Task: estimate the scalar-relativistic PBE0 result for an isolated pair of neutral Cr and In atoms (lowest electronic state found, classical scattering by the repulsive part of the potential, by centre-of-mass energy) (remark: not checked against measurements).
Answer: diffusion cross section at 100 eV 4.49 Å², diffusion cross section at 300 eV 2.68 Å², diffusion cross section at 1000 eV 1.42 Å² and diffusion cross section at 3000 eV 0.750 Å²

Q: What does r2SCAN give for the Cu vacancy on Al-terminated θ-CuAl2(001) (lowest-energy termination, no surface reconstruction) (remark: this method missed its lab check on pure metals' adatoms; its lowest form is Al vacancy plus Al on Cu's site)?
A: The migration energy Em is 0.74 eV, the Q (E_f + Em) for the stoichiometric crystal at 300 °C is 1.60 eV and the saddle-point energy relative to the unreconstructed defect is 0.67 eV.

Task: estimate the PBE0-D3(BJ)//ωB97X-D3(BJ) result for the gas-phase dissociative electron attachment e⁻ + TeMe(vinyl) → Te(vinyl) + CH3⁻ (remark: not checked against measurements).
Answer: thermochemical threshold Eth(0 K) 2.29 eV

Task: estimate the r²SCAN + T-matrix and Boltzmann transport result for calcium incorporated on the aluminum sublattice in aluminium nitride (AlN) (defect charge -1, conc. 1E20 cm-3, w/o free-carrier scattering, directional avg.) (remark: this method missed its lab check on dopants that give free carriers; the defect's scattering is probably a little low).
Answer: 300 K lattice thermal conductivity with phonon MFPs boundary-limited to 20 nm 29.1 W/(m K), 300 K lattice thermal conductivity with phonon MFPs boundary-limited to 100 nm 60.7 W/(m K) and 300 K lattice thermal conductivity with phonon MFPs boundary-limited to 1000 nm 100 W/(m K)

Q: What does r²SCAN with semicore states give for an In atom (bonded to 5 O at 2.10 to 2.20 Å) in non-crystalline InGaZnO4 (melt-quench model no. 2, without defects) (remark: such values missed their lab check, which had only other elements; a learned potential made the glass)?
A: The C_Q(¹¹⁵In) is 216 MHz.

Q: What does LAK on r²SCAN geometries give for a Ga atom (bonded to 4 O; 3.60 Å from the defect) at an O vacancy holding one H (charge +1; as H on metal; the missing O was bonded to 1 In, 1 Ga and 2 Zn; nearest metals Zn at 1.9 Å, Zn at 1.9 Å, In at 2.3 Å, Ga at 2.9 Å and Ga at 3.6 Å) in amorphous multicomponent oxide with In, Ga and Zn cations in a mole ratio of 1:1:2 (remark: such values missed their lab check; a learned potential made the glass)?
A: The ⁷¹Ga C_Q is -18.0 MHz.

Task: estimate the optB88-vdW//rev-vdW-DF2 result for N2* on W(110) (remark: the same calculation in rev-vdW-DF2 missed its lab check on binding energies).
Answer: Gibbs adsorption energy within the harmonic approximation at 200 °C and 10 Pa -0.39 eV, Gibbs adsorption energy within the harmonic approximation at 300 °C and 10 Pa -0.15 eV and Gibbs adsorption energy within the harmonic approximation at 400 °C and 10 Pa 0.09 eV

Q: What does PBEsol with a finer k-mesh on r²SCAN+rVV10 geometries give for (111)-oriented polar orthorhombic Hf0.5Zr0.5O2 (space group Pca2_1) between short-circuited (0001)-oriented ruthenium electrodes (6 cation planes thick, ordered alloy, hcp Ru strained to fit the film, abrupt single-domain model, polarization counted from cubic fluorite, with La in place of all the outermost cations and 1/2 O removed for each outermost cation at its top interface, at the bottom electrode) (remark: the same calculation in r2SCAN+rVV10 missed its lab check; includes any change in the interface's bonding)?
A: The change in the interfacial barrier EC − EF on ferroelectric switching (P away from minus toward the electrode) is -0.18 eV.

Task: estimate the scalar-relativistic r²SCAN result for an isolated pair of neutral Ge and Cs atoms (lowest electronic state found).
Answer: gap from the lowest to the next electron configuration found with the atoms 2.8 Å apart 0.94 eV

Q: What does LAK on r²SCAN geometries give for an O atom (neighbours Ga at 1.90 Å (which has 4 O), Ga at 1.93 Å (4 O), Zn at 1.99 Å (3 O), Zn at 2.20 Å (4 O); 2.45 Å from the defect) at an O vacancy holding two H (charge +1; as two H on metals; the missing O was bonded to 2 Ga and 1 Zn; nearest metals Ga at 2.0 Å, Zn at 2.0 Å, Ga at 2.4 Å, Zn at 3.1 Å and Ga at 3.2 Å) in amorphous Ga-Zn oxide (Ga:Zn = 1:1) (remark: a learned potential made the glass; the structure isn't a minimum in HSE06; this form is never the stable one in HSE06)?
A: The ¹⁷O Fermi contact term is -48.0 MHz, the ¹⁷O hyperfine coupling Axx (smallest-magnitude principal value) is -39.4 MHz, the ¹⁷O hyperfine coupling Ayy (intermediate-magnitude principal value) is -39.5 MHz and the ¹⁷O hyperfine coupling Azz (largest-magnitude principal value) is -65.2 MHz.

Task: estimate the r2SCAN result for magnesium incorporated on the ruthenium sublattice in ruthenium monoaluminide (RuAl) (space group Pm-3m).
Answer: q_Bader(Mg) 1.57 e, μ(Mg) 0.0 μB, Ω_rel 5.6 Å³, nearest Mg–Al separation 2.73 Å and nearest Mg–Ru separation 2.91 Å

Q: What does harmonic transition-state theory on r²SCAN+rVV10//rev-vdW-DF2 give for C2H4(ads) → 2 CH2(ads) on NiSi2(111) with Si termination (remark: the same calculation in rev-vdW-DF2 missed its lab check on barriers; the barrier may be too low, as DFT didn't follow the whole path)?
A: The base-10 logarithm of the forward reaction rate constant in s⁻¹ at 200 °C is -4.3, the base-10 logarithm of the forward reaction rate constant in s⁻¹ at 300 °C is -1.3, the base-10 logarithm of the forward reaction rate constant in s⁻¹ at 400 °C is 0.9, the log10(k_rev/s⁻¹) at 300 °C, per site at unit coverages is 6.4 and the log10 of the probability of reaction per surface impingement from the gas at 300 °C is -7.1.

Q: What does transition-state theory on ωB97M-V//r²SCAN+rVV10 give for tetrakis(dimethylamido)hafnium adsorbed on a full inhibitor layer of benzenethiol (bound by PhSH + OH* → C6H5S* + H2O; 4.2 per nm²), less one molecule per cell, on a-HfO2 slab with 6.7 surface OH per nm² (lateral cell area 1.19 nm², under 10 Pa of gas) (remark: not checked against measurements; one patch of a glass that a learned potential made; with estimated vibrations)?
A: The lg θeq for molecular adsorption at 250 °C, with no reactions considered is -5.8.

Task: estimate the rev-vdW-DF2 result for cleavage of chlorine from surface-bound SiClF, with SiF and Cl both staying adsorbed, on CoSi2(111) terminated by silicon (remark: not checked against measurements).
Answer: surface reaction energy ΔE, each adsorbate in its own cell 0.09 eV

Task: estimate the PBEsol ΔSCF on r²SCAN+rVV10 geometries result for a C atom (bonded to 3 H and C; one of 8 alike) of gaseous tetrakis(diethylamido)zirconium (Zr(NEt2)4) (in the isolated-molecule limit) (remark: its lab check passed, but lacked some of these elements).
Answer: carbon 1s ionisation energy referred to the vacuum level and calibrated against one measured line 289.98 eV and XPS chemical shift of C 1s vs. C bonded to 4 H in CH4(g) -0.86 eV

Q: What does ωB97M-V/SMD//B3LYP-D4 with 12 explicit outer waters give for [Pb(C2H6O7P2)(H2O)3]⁰(aq) (roughly square pyramidal, singlet, ligand bound by 2 phosphoryl O, protonated at alcohol O and phosphoryl O ×2; ligand, in any protonation state: 1-hydroxyethane-1,1-diphosphonate)?
A: The total intrinsic atomic orbital (IAO) charge on the outer waters is 0.00 e.

Q: What does HSE06 at r²SCAN's lattice give for boron incorporated on the germanium sublattice neighboring hydrogen at an interstitial site in zinc-blende Si0.5Ge0.5 (an ordered alloy, charge 0, C3v symmetry, local vibrational mode: the 2nd highest of 6, 2-fold degenerate)?
A: The harmonic mode frequency ω (64-site supercell, Brillouin zone sampled at one point) is 659 cm^-1.

Q: What does rev-vdW-DF2 give for CH3CCH2N(CH3)CH3 adsorbed on Ni/Si-terminated NiSi(111)?
A: The net atoms-in-molecules (AIM) charge of the adsorbate is -1.25 e, the work function change upon adsorption at one adsorbate per 1.16 nm² is -1.24 eV and the largest harmonic frequency of the adsorbed species is 3041 cm^-1.

Task: estimate the r2SCAN result for an O atom (bonded to 3 In and 1 Ga at 2.02 to 2.31 Å) in amorphous multicomponent oxide with In, Ga and Zn cations in a mole ratio of 2:1:1 (melt-quench model no. 1, without defects) (remark: such values missed their lab check; a learned potential made the glass).
Answer: ¹⁷O NMR quadrupolar coupling parameter C_Q 2.78 MHz and quadrupolar asymmetry parameter ηQ 0.41

Task: estimate the r2SCAN result for antimony incorporated on the silicon sublattice in α-quartz silicon(IV) oxide (space group P3221) (M_tot = 1 μ_B at q = 0, M_tot = 0 μ_B at q = -1, metastable state at q = 0) (remark: such barriers missed their lab check, and real ones can be far lower).
Answer: classical barrier for electron capture at charge state 0 (configuration-coordinate diagram) 0.72 eV, non-radiative electron-capture barrier by Marcus theory, starting from charge state 0 0.67 eV, classical hole capture barrier at charge -1 from the configuration coordinate diagram 1.16 eV and non-radiative hole-capture barrier by Marcus theory, starting from charge state -1 0.64 eV

Task: estimate the r2SCAN result for interstitial H in amorphous In-Ga oxide (In:Ga = 1:5) (charge +1, as a hydroxyl whose O is bonded to Ga at 1.83 Å, Ga at 2.07 Å, with the next O 1.78 Å from H) (remark: a learned potential made the glass; this method's wavenumbers just missed their lab check).
Answer: O-H stretching frequency in the harmonic approximation 3337 cm^-1, r(O–H) 0.983 Å and QB(H) 0.61 e

Task: estimate the LAK result for Lu3Cu3Ga8 (space group Immm) (relaxed using the r2SCAN functional, a the shortest axis and c the longest).
Answer: ballistic conductance per unit area across the (111) plane 0.301 ×10¹⁵ S/m²

Q: What does RPBE on rescaled r²SCAN geometries give for boron trapped by the silicon vacancy in tungsten silicide (WSi2) (space group I4/mmm) (vacancy creation plus B insertion beside 5 Si and 5 W, B2H6 dissociating to supply B and give off H2, removed Si at the pure element's chemical potential) (remark: not checked against measurements; vacancy energies converge slowly with the cell's size in this crystal)?
A: The dissolution energy neglecting zero-point vibrations is 1.52 eV and the impurity solution energy after r2SCAN zero-point correction is 1.15 eV.

Q: What does r²SCAN-D4/SMD//B3LYP-D4 give for the breaking of the Ge-Si bond in a cluster model of SiGe, Ge(SiH3)F2-SiH3, on reaction with HF2⁻ in the aqueous phase (1 M etchant, 3 more waters treated explicitly, associative channel) (remark: this method missed its lab check)?
A: The ΔG(INT3, adduct) vs. separated reactants at 25 °C is 53.8 kJ mol⁻¹, the Gibbs free energy change at 25 °C on going from the separated reactants to transition state 4 (breaking of the Ge-Si bond) is 129.0 kJ mol⁻¹, the Gibbs energy of the fourth intermediate relative to the separated reactants (with the bond broken and a new group on the center, 25 °C) is 119.8 kJ/mol and the ΔGPC relative to isolated reactants (T = 25 °C) is -30.6 kJ mol⁻¹.